NiAs-type magnesium telluride (P63/mmc), (11-20) slab, 6.3-Å-thick slab by revTPSS (remark: doubtful: it includes the strain energy of another functional's geometry) → surface formation energy 0.5 J/m2
Sc3Pd2In3 intermetallic (P-62m), (10-10) slab, 6.4-Å-thick slab by HSE06 hybrid DFT (remark: doubtful: it includes the strain energy of another functional's geometry) → surface formation energy 1.5 J/m2